DFT results

monoclinic Ca6GaMg (C2/m), substitutional Zn on the Ga site, 1 in 4; PBEsol+D3(BJ) (remark: doubtful: it includes the strain energy of another functional's geometry); substitution energy 0.76 eV
hexagonal gallium telluride, substitutional Cd on the Te site, 1 in 16; r²SCAN+rVV10 (remark: doubtful: it includes the strain energy of another functional's geometry); substitution energy 2.52 eV
hexagonal S2SeZn3 (P6_3mc), substitutional P on the S site (site 1 of 2), 1 in 16; r2SCAN; substitution energy 2.47 eV
orthorhombic S3Sc4 (Cmmm), substitutional Te on the S site (site 1 of 2), 1 in 12; r²SCAN+D3(BJ); substitution energy 2.50 eV
BaAu2Sn (P63/mmc), Pb substituting for Sn, 1 in 8; BEEF-vdW (remark: doubtful: it includes the strain energy of another functional's geometry); substitution energy 0.29 eV
tetragonal AuNiPd2 (P4/mmm), substitutional Li on the Au site, 1 in 8; MACE-MPA-0 (machine-learned potential); substitution energy -0.99 eV
tetragonal Ge5Si7 (P-4m2), substitutional Al on the Si site (site 1 of 4), 1 in 28; PBEsol; substitution energy 0.47 eV
trigonal IrMg3Zn8 (P3m1), substitutional Mn on the Mg site (next to 4 Mg and 12 Zn), 1 in 9; HSE06; substitution energy 0.05 eV
monoclinic AsInS (P2_1/m), substitutional Ge on the In site, 1 in 8; HSE06 (remark: doubtful: it includes the strain energy of another functional's geometry); substitution energy 1.18 eV
trigonal NiRh2Zn3 (P-3m1), substitutional Al on the Zn site (next to 1 Ni, 7 Rh and 6 Zn), 1 in 18; r2SCAN; substitution energy -1.65 eV
tetragonal Nb4O5 (P4_2/nmc), substitutional vanadium on the Nb site, 1 in 16; r2SCAN; substitution energy 0.57 eV
monoclinic CaCu8Zn4 (C2/m), substitutional Hg on the Zn site, 1 in 8; LDA (remark: doubtful: it includes the strain energy of another functional's geometry); substitution energy 0.72 eV
tetragonal Cu2GeTe4Zn (I-4), substitutional Br on the Te site, 1 in 16; PBEsol; substitution energy -0.07 eV
β1-AlCu3 (Fm-3m), substitutional Ti on the Al site, 1 in 8; MS-B86bl (remark: doubtful: it includes the strain energy of another functional's geometry); substitution energy 1.01 eV
TiAl3-type InPd3 (I4/mmm), substitutional Au on the Pd site (site 1 of 2), 1 in 24; HSE06; substitution energy 0.22 eV
rhombohedral OP3S4Sc8 (R-3m), substitutional Te on the S site (site 1 of 2), 1 in 8; PET-OMat-S (machine-learned potential); substitution energy 1.50 eV